DFT results

* Cs3RbIr2Cl2Br10 [Pmm2], at 8 GPa: DFT-r2SCAN cell volume per atom 25.5 Å3/atom
* CeRuCo [Imma, orthorhombic]: DFT-PBEsol mass density 10.55 g/cm³, mean nearest-neighbour (NN) spacing 2.606 Å, cell parameter along the b axis 5.339 Å, unit-cell parameter c 7.495 Å, Co-site bond length averaged over the 6 nearest neighbours 2.511 Å
* U2Co2Ga [P4/mbm, tetragonal]: DFT (LDA) cell volume per atom 15.9 Å3/atom
* Ti3Co5 [Cmmm, orthorhombic]: EAM (force field) (remark: doubtful: it relaxed to a cell whose proportions differ from the given one's by over 8%) cell volume per atom 13.4 Å3/atom
* Co4Ni5Pt [Amm2, orthorhombic], +3.6% [100]/[001] shear strain: DFT-r2SCAN near-Fermi-level density of states (DOS, window half-width ≈ 0.2 eV) 0.787 states/eV per atom, spin polarisation of the electronic states near the Fermi level -63.87 %, largest on-site spin moment 2.024 μ_B, E_strain 6.130 meV per atom, τ_shear 4.882 GPa
* Ti5Pb [Cmmm, orthorhombic], -0.5% equibiaxial strain in (001): EAM (force field) (remark: doubtful: it relaxed to a cell whose proportions differ from the given one's by over 8%) cell volume per atom 20.7 Å3/atom
* GaAl6N4As3 [R3m, rhombohedral]: PET-MAD-S 1.6 (machine-learned potential) bulk modulus 115 GPa
* HfZrV6Ge4 [Amm2, orthorhombic], keeping the HfZrTi6Ge4 lattice: DFT-HSE06 near-Fermi-level density of states (DOS, window half-width ≈ 0.4 eV) 0.352 states/eV per atom
* CrGe2F6 [P-1, triclinic]: DFT-HSE06 largest on-site spin moment 3.749 μ_B
* ZrHfSe2Te2 [P2/m, monoclinic]: rev-vdW-DF2 (remark: without LO-TO splitting) highest phonon wavenumber at q = 0 (without LO–TO splitting) 225 cm⁻¹
* L12 Ni3Au: DFT-PBEsol mass density 12.85 g/cm³, mean nearest-neighbour (NN) spacing 2.573 Å, unit-cell parameter a 3.639 Å, Ni-site bond length averaged over the 12 nearest neighbours 2.573 Å
* CdMnOS [P4/nmm], on the lattice of CdCoOS: DFT-r2SCAN optical reflectance for 589 nm light 17.34 %, real part of the complex refractive index at 589 nm 2.075, extinction coefficient at 589 nm 0.766, real part of the complex refractive index at 193 nm 1.468, extinction coefficient at 193 nm 1.478
* Cu3In2Sb [P4/mmm, tetragonal]: AM05 E_f 0.19 eV per atom
* La3Fe2Ge4 [C2/m, monoclinic], +2.4% [100]/[010] shear strain: PBEsol+DMFT highest long-lived on-site d-electron moment in the paramagnetic (PM) phase 0.705 μ_B, maximum instantaneous local moment of a d shell 1.911 μ_B, ratio of the quasiparticle effective mass to the band mass 1.501
* Ta4MoSi3C8 [P3m1, trigonal]: mBEEF cell volume per atom 12.4 Å3/atom
* K3TeO4F [P-43m, cubic]: TASK electron effective mass m* 1.66 m_0